Calculated properties

transition-state theory with Eckart tunneling on r2SCAN-D4//ωB97X-D3(BJ) gives the gas-phase protolysis Rh(CH2CHCHCH2)Cp + CH3C(O)OH → Rh(CH2CHCHCH2)(CH3C(O)O) + CpH (remark: the same calculation in ωB97M-V missed its lab check on rates) a log10 of the rate constant in cm³ molecule⁻¹ s⁻¹ (100 °C, high-pressure limit) of -27.7, a log10 of the rate constant in cm³ molecule⁻¹ s⁻¹ (200 °C, high-pressure limit) of -25.0, a log10 of the rate constant in cm³ molecule⁻¹ s⁻¹ (300 °C, high-pressure limit) of -23.3 and a log10 of the rate constant in cm³ molecule⁻¹ s⁻¹ (400 °C, high-pressure limit) of -22.0. HSE06 (partly with r2SCAN force constants) + T-matrix and Boltzmann transport gives substitutional manganese in α-Ge (charge q = 0, 2S = 3, n_def = 1×10²⁰ cm⁻³) (remark: the same calculation in r2SCAN missed its lab check; leaves out scattering by the defect's spin or reorientation; from a small supercell, whose images affect the defect strongly) a mean phonon-defect scattering rate (0.5 THz) of 0.22 ns⁻¹, a mean phonon-defect scattering rate (1 THz) of 5.3 ns⁻¹, a mean phonon-defect scattering rate (1.5 THz) of 91 ns⁻¹, a mean phonon-defect scattering rate (2 THz) of 130 ns⁻¹, a mean phonon-defect scattering rate (3 THz) of 72 ns⁻¹ and a mean phonon-defect scattering rate (4 THz) of 22 ns⁻¹. HSE06//r2SCAN+rVV10 predicts that the removal of one surface atom as SiCl2(g) on clean (2×2) adatom-reconstructed Si(111) surface, with rest atoms, after uptake of 3.9 Cl atoms/nm² (A = 1.53 nm² per surface cell) (remark: not checked against measurements; an upper bound) has a removal energy (at the easiest site found, with any ligands taken from the surface) of 3.88 eV. TASK on r2SCAN geometries gives SiGe (F-43m) with O replacing 1.56% of the Si atoms (3.7×10²⁰ cm⁻³) (ordered alloy, periodic dopants (q = 0, site sym. 3m), undoped r2SCAN cell, w/o SOC) (remark: not checked against measurements; another form is close in energy, and other methods may prefer it) an energy of the conduction valley at L relative to the band edge (undoped host) of 0.541 eV and a change on doping in the energy of the conduction valley at L relative to the band edge of -0.007 eV. r2SCAN gives a Zn atom (bonded to 4 O; 3.12 Å from the defect) at an O vacancy holding one H (charge +1; as H on metal; the missing O was bonded to 1 Ga and 2 Zn; nearest metals Zn at 1.7 Å, Zn at 1.9 Å, Ga at 2.4 Å, Zn at 2.8 Å and Zn at 2.8 Å) in amorphous gallium-zinc oxide (1:5 Ga:Zn) (remark: not checked against measurements; a learned potential made the glass; without the cell's charged background, about 0.2 eV higher per unit of positive charge; with the core hole its sign may differ) an initial-state Zn 1s binding-energy shift (relative to its element's mean in the defect-free film) of -0.01 eV and an initial-state Zn 1s binding-energy shift (relative to the same atom without the defect) of -0.04 eV. r2SCAN with HSE06 band edges gives an interstitial platinum atom in Al7InN8 (Cm, no. 8) (chemically ordered alloy) (remark: a lower state may be missing; such peaks were too low in GaN) an emission peak if radiative (electron capture at charge +1) of 2.02 eV. HSE06 on r2SCAN geometries gives As_In at the P core of the 90° Shockley partial dislocation in InP (F-43m, no. 216) (Burgers vector 1/6⟨112⟩, line along ⟨110⟩, glide plane (111), core structure: glide set, with the double-period reconstruction, one defect per 16.7 Å of line) (remark: the same calculation in r2SCAN missed its lab check in Si) a binding energy to the dislocation (positive if they attract, Fermi level at mid-gap, charge 0 at the core and +1 in the bulk) of 0.99 eV and a binding energy to the dislocation (positive if they attract, charge 0) of 1.23 eV. PBEsol with a finer k-mesh on r2SCAN+rVV10 geometries gives a shorted Hf0.5Zr0.5O2 FeCAP (Pca21 phase, (001) orientation) with RuAl(110) on both sides (8 cation planes thick, ordered alloy, CsCl-type RuAl strained to fit the film, abrupt single-domain model, polarization counted from cubic fluorite, with 1/2 O removed and 1/2 F added for each outermost cation at its top interface, polarized away from the top interface) (remark: not checked against measurements; includes any change in the interface's reconstruction) an energy change from the stoichiometric interface (relative to O2 and F2 at 0 K, uncorrected) of 0.29 eV per O replaced. LAK on r2SCAN geometries gives an O atom (bonded to 2 Ga and 1 Zn; 2.81 Å from the defect) at interstitial H (charge +1; as a hydroxyl; nearest metals Zn at 2.4 Å, In at 2.5 Å, Zn at 2.6 Å, Ga at 2.8 Å and Zn at 3.5 Å) in non-crystalline In–Ga–Zn oxide with [In]:[Ga]:[Zn] = 1:3:2 (remark: such values missed their lab check; a learned potential made the glass) a quadrupole coupling C_Q of ¹⁷O of 5.05 MHz. HSE06 predicts that the oxygen interstitial (O_i) in the vicinity of the SiO2–4H-SiC(11-20) interface (1.7 Å into the 4H-SiC from interface 2, bonded to 3 Si at charge +2, bonded to 1 C + 1 Si at charge -2) (remark: one site in one model; a metastable level; includes a wider rearrangement of the stack; the defect moves or rebonds away from this site; not converged with the cell's size; this method missed its lab check) has a transition level above valence band of 4H-SiC (+2/+1) of 1.47 eV, a transition level below conduction band of 4H-SiC (+2/+1) of 1.67 eV, a transition level above valence band of amorphous SiO2 (+2/+1) of 3.58 eV and a transition level below conduction band of amorphous SiO2 (+2/+1) of 3.89 eV. optB88-vdW on rev-vdW-DF2 geometries predicts that an ordered monolayer of the amine C4H11N (R-NH2 → RNH2*, R = butyl) on clean (111) facet of Cu2O (remark: not checked against measurements; a non-stoichiometric surface may be more stable; a small difference, which magnifies errors; at one density or more, not every molecule is bonded to the surface; at one density or more, includes a rearrangement of the surface) has a reaction energy per added molecule (on going from 3.23 to 4.84 per nm², negative if favourable) of -0.9 eV. r2SCAN on HSE06 geometries gives Al on Ga's site next to Fe on Ga's site in beta-Ga2O3 (C2/m) (charge 0, spin 5/2, on the Ga site with 6 O at a mean 2.00 Å and the Ga site with 6 O at a mean 2.00 Å, about C1 symmetry) a net spin on all the Al atoms of 0.00 electrons, a net spin on all the Fe atoms of 4.20 electrons, a net spin on all the Ga atoms of 0.04 electrons and a net spin on all the O atoms of 0.76 electrons.